DFT results

According to rev-vdW-DF2, the reaction Rh(cyclo[CCH2CH2CHCHCH2CH2CH])(acac)* → Rh(acac)* + cyclo[CCH2CH2CHCHCH2CH2CH]* on Rh(100) (acac: acetylacetonate) (remark: this method missed its lab check; a much lower path may exist; DFT didn't follow the whole path) has an activation barrier from the adsorbed reactant of 1.46 eV. According to rev-vdW-DF2, the surface reaction RuH2(PF3)4_ads → RuH(PF3)4_ads + H_ads on Ru(0001) with 5.7 × 10¹⁴ cm⁻² of preadsorbed CO (in-plane cell area 1.59 nm²) (remark: this method missed its lab check on clean surfaces' barriers; it may split as it lands) has an activation barrier from the adsorbed reactant of 0.15 eV. According to rev-vdW-DF2, Ir(Me-amd)(CO)2* → Ir(CH3NC(CH3)NCH2)(CO)2* + H* over Ir(111) at 6.2 preadsorbed CN per nm² (1.61 nm² cell, Me-amd: N,N'-dimethylacetamidinate) (remark: this method missed its lab check on clean surfaces' barriers; the layer rearranges into a higher form than its reference, and a lower one may exist; the search may have missed a lower arrangement of the layer; the top lies below the separated reactants or products) has an activation barrier from the adsorbed reactant of 0.89 eV, a reverse activation barrier from the separately adsorbed products of -0.06 eV and an energy of the transition state relative to the gas-phase reactant of -2.84 eV. At the rev-vdW-DF2 level, the surface reaction CH3CH(CH3)OH_ads → CH3C(CH3)OH_ads + H_ads on Mo(110) with 1.8 × 10¹⁴ cm⁻² of preadsorbed CH2CHCHCH2 (in-plane cell area 1.12 nm²) (remark: this method missed its lab check on clean surfaces' barriers; the layer has a lower arrangement that the search missed) shows an activation barrier from the adsorbed reactant of 0.94 eV and an energy of the transition state less that on the clean surface, both relative to the gas of 0.28 eV. At the optB88-vdW//rev-vdW-DF2 level, the dissociation of adsorbed CH2C(CH)O into adsorbed CH2C(C)O and H on the Al/Ru-terminated RuAl(110) surface (remark: the same calculation in rev-vdW-DF2 missed its lab check) shows an activation barrier from the adsorbed reactant of 0.81 eV.